| Formula | Case | Functional | Remark | Result |
|---|---|---|---|---|
| chd adsorbed on Mo(110) precovered with 2.3 acac per nm² | 1.75 nm² cell, acac: acetylacetonate, chd: 1,3-cyclohexadiene | rev-vdW-DF2 | this method missed its lab check on clean surfaces; the layer has a lower arrangement that the search missed | surface binding energy of the adsorbate, E$_{b}$ (negative if bound) -1.51 eV |
| adsorbed NO on Ir(111) with preadsorbed CH$_{2}$CHCH$_{2}$ at 2.9 per nm² | surface cell area 1.03 nm² | optB88-vdW//rev-vdW-DF2 | the same calculation in rev-vdW-DF2 missed its lab check on clean surfaces | surface binding energy of the adsorbate, E$_{b}$ (negative if bound) -2.25 eV; change in E$_{ads}$ with respect to the pristine surface (positive = less strongly bound) -0.11 eV |
| N$_{2}$H$_{4}$* on hfac-precovered Ru(0001) (1.3 hfac/nm²) | 1.59 nm² cell, hfac: hexafluoroacetylacetonate | RPBE//rev-vdW-DF2 | the same calculation in rev-vdW-DF2 missed its lab check on clean surfaces | surface binding energy of the adsorbate, E$_{b}$ (negative if bound) -1.36 eV |
| SiH3Cl adsorbed on Si-terminated PtSi(011) (axes b < a < c) precovered with 3.8 CH3 per nm² | surface cell area 1.58 nm² | rev-vdW-DF2 | this method missed its lab check on clean surfaces | surface binding energy of the adsorbate, E$_{b}$ (negative if bound) -0.36 eV; change in E$_{ads}$ with respect to the pristine surface (positive = less strongly bound) -0.04 eV |